| crystal | space group | case | theory | remark | result |
|---|---|---|---|---|---|
| Ti(cyclo[CCHCHCHCH]) adsorbed on N/Ti-terminated TiN(100) | - | - | rev-vdW-DF2 | - | shortest bond from adsorbate Ti to surface N 1.96 Å; shortest bond from adsorbate Ti to surface Ti 2.91 Å; shortest bond from adsorbate C to surface Ti 2.18 Å; longest Ti-C bond length within the adsorbate 2.43 Å; longest C-C bond length within the adsorbate 1.45 Å |
| gaseous RuHF2 | - | name: difluorohydridoruthenium | ωB97M-V//ωB97X-D3(BJ) | not checked against measurements | vertical ionization energy 10.87 eV; adiabatic ionization energy 10.57 eV; vertical electron affinity 1.87 eV; adiabatic electron affinity 2.02 eV; anion vertical detachment energy 2.15 eV |
| InGaZnO4 in a low-density amorphous state at 4.75 g/cm³ | - | O atom (bonded to 1 In, 1 Ga and 1 Zn at 1.83 to 2.09 Å), defect-free, melt-quenched sample 2 | DFT-r2SCAN | such values missed their lab check; a learned potential made the glass | quadrupole coupling C_Q of ¹⁷O 4.90 MHz; field-gradient asymmetry η 0.42 |
| NH3 adsorbed on Ir(111) with an O precoverage of 7.8 nm⁻² | - | 1.03 nm² surface supercell | rev-vdW-DF2 | - | shortest bond from adsorbate N to surface Ir 2.15 Å; N-H bond length within the adsorbate 1.03 Å |
| MoSi2-type Au2Al | I4/mmm | r2SCAN structure | LAK | the lattice has imaginary phonons at 295 K in one or more functionals | product ρλ of resistivity and mean free path (constant mean free path, along a) 10.0 ×10⁻¹⁶ Ω m²; product ρλ of resistivity and mean free path (constant mean free path, along c) 14.0 ×10⁻¹⁶ Ω m²; product ρλ of resistivity and mean free path (constant mean free path, from the conductivity's mean over directions) 11.1 ×10⁻¹⁶ Ω m² |
| amorphous In-Ga-Zn-O (In:Ga:Zn = 3:1:2) | - | Zn atom (neighbours O at 1.93, 1.97 and 1.98 Å; nearest metal In at 3.01 Å; 1.7 Å from the defect) at an O vacancy (charge +1; the missing O was bonded to 3 In and 1 Zn; nearest metals Zn at 1.7 Å, In at 2.1 Å, In at 2.4 Å, In at 2.7 Å and In at 3.4 Å) | DFT-r2SCAN | not checked against measurements; a learned potential made the glass; it may ionize in a larger cell; the isotropic part lacks core polarization; this form is never the stable one in HSE06 | isotropic ⁶⁷Zn hyperfine coupling 82.5 MHz; principal ⁶⁷Zn hyperfine value (smallest in size) 76.4 MHz; principal ⁶⁷Zn hyperfine value (middle in size) 77.0 MHz; principal ⁶⁷Zn hyperfine value (largest in size) 94.0 MHz |
| hydroxyl-terminated anatase-phase TiO2(001) carrying 4.7 singly coordinated OH groups per nm², after 4.7 OH groups per nm² were each replaced by one F | - | removal of one surface atom as TiF4(g), surface unit cell of 1.28 nm² | rev-vdW-DF2//r2SCAN+rVV10 | not checked against measurements; an upper bound | removal energy (at the easiest site found, with any ligands taken from the surface) 5.48 eV |
| amorphous Ga-Zn oxide (Ga:Zn = 1:1) | - | O atom (bonded to 1 Ga and 3 Zn at 1.94 to 2.10 Å), defect-free, quenched sample 1 | DFT-r2SCAN | such values missed their lab check; a learned potential made the glass | quadrupole coupling C_Q of ¹⁷O -4.92 MHz; field-gradient asymmetry η 0.22 |
| Al2O3 on Al0.25Ga0.75N(0001) | - | Al atom (bonded to 3 O at 1.73 to 1.79 Å; 1.9 Å from the defect's centre; 4.6 Å into the amorphous Al2O3 from the interface at the Ga face (0001) of Al0.25Ga0.75N) at an O vacancy (charge +1; spin moment 1 μB; 4.8 Å into the amorphous Al2O3 from the interface at the Ga face (0001) of Al0.25Ga0.75N) in a stack | HSE06 ΔSCF | atoms' shifts narrowly missed their lab check; one small model of the interface; the glass has partly ordered; the mean of any spin-split line; atoms move off their sites; the frozen core made Al's shifts 12% off in test molecules | core-level Al 2p binding-energy shift (relative to the same atom without the defect) 0.14 eV |
| amorphous SiO2 with 4.1 OH/nm² | - | ethanol adsorbed, 1.45 nm² surface unit cell, gas-phase pressure of 10 Pa | transition-state theory on ωB97M-V//r2SCAN+rVV10 | not checked against measurements; one patch of a glass that a learned potential made; the slab has a lower form | log10 of the equilibrium fractional coverage by the intact molecule, ignoring reactions (250 °C) -4.2 |
| aqueous conversion of [Cu(C3H2O4)(H2O)3] (square pyramidal, doublet, ligand bound by 2 carboxyl O) to [Cu(C3H2O4)(H2O)4] (octahedral, doublet, ligand bound by 2 carboxyl O) | - | balanced by liquid water; ligand, in any protonation state: malonate | LC-ωPBE-D3(BJ)/SMD//B3LYP-D4 with no outer waters | not checked against measurements | standard Gibbs energy change at 25 °C 8.4 kJ/mol |
| amorphous In-Ga-Zn oxide (In:Ga:Zn = 2:2:1) | - | Ga atom (bonded to 5 O; 3.23 Å from the defect) at interstitial H (charge +1; as a hydroxyl; nearest metals Zn at 2.3 Å, Zn at 2.5 Å, In at 2.7 Å, Ga at 2.9 Å and Ga at 3.0 Å) | HSE06 on r2SCAN geometries | such values missed their lab check; a learned potential made the glass; includes a lasting rearrangement of the glass | quadrupole coupling C_Q of ⁷¹Ga 11.4 MHz |
| the reaction CH3CC* → CH2CC* + H* on N-terminated ε-TaN(10-11) | - | - | r2SCAN+rVV10//rev-vdW-DF2 | the same calculation in rev-vdW-DF2 missed its lab check | activation barrier from the adsorbed reactant 0.61 eV |
| pristine (-111) facet of m-ZrO2 | - | Hf atom (bonded to 3 N and 5 C, and to 2 O of the surface) of intact adsorbed HfCp(NMe2)3, surface coverage 0.75 nm⁻² | PBEsol ΔSCF on r2SCAN+rVV10 geometries | not checked against measurements; less sure for a transition metal in a compound | core-level Hf 4f7/2 binding-energy shift (relative to Hf bonded to 3 N and 5 C in gaseous HfCp(NMe2)3) 0.63 eV |
| Cl substituting for W at the tetragonal WSi2(110)/Ti-terminated TiN(111) coincidence interface | - | 0.71 nm² of interface per solute atom, surface cell ratio 4:9, relative rotation 0.2°, residual TiN strain 1.2% / 0.4% | DFT-PBEsol | the same calculation in r2SCAN missed its lab check; an idealized interface, with no sites tried inside the TiN; the conductor would break within itself first | Rice-Wang change in the work of separation per solute atom (negative if embrittling) (solute on the WSi2 fracture surface) -3.09 eV |
| gas-phase reaction V(NEt2)4 → VH(NEt2)3 + EtN=CHMe | - | - | ωB97M(2)//PBE0-D3(BJ) | not checked against measurements | activation enthalpy at 298 K (one step) 192.6 kJ/mol |